Simulation summary

La in place of Hf paired with a vacancy of O at the 180° domain wall on (010) in polar orthorhombic (Pca21) HfO2, with the tetragonal pattern reversed and the polar layers in register, which is locally Pbca, charge +1, defect at (0, 0, 0) and (-0.25, -0.25, 0.25) of the non-polar parent's cell, 3-fold O site, one defect per 53 Å² of wall, wall moving with oxygen crossing the cation plane | HSE06 on r2SCAN+rVV10 geometries (remark: not checked against measurements; uncorrected for its images' field, which can attract the wall) | barrier for the wall to step through the defect (easier direction): 0.603 eV | barrier for the wall to step through the defect (harder direction): 0.658 eV | highest overall climb for the wall to pass the defect (easier direction): 1.176 eV | highest overall climb for the wall to pass the defect (harder direction): 1.207 eV
a-Ga-Zn-O (cation ratio Ga:Zn = 1:5), O atom (bonded to 4 Zn; 3.47 Å from the defect) at an O vacancy (charge 0; the missing O was bonded to 1 Ga and 3 Zn; nearest metals Zn at 1.3 Å, Zn at 1.6 Å, Zn at 1.8 Å, Ga at 2.3 Å and Zn at 3.3 Å) | DFT-r2SCAN (remark: such values missed their lab check; a learned potential made the glass) | quadrupole coupling C_Q of ¹⁷O: -3.84 MHz | field-gradient asymmetry η: 0.57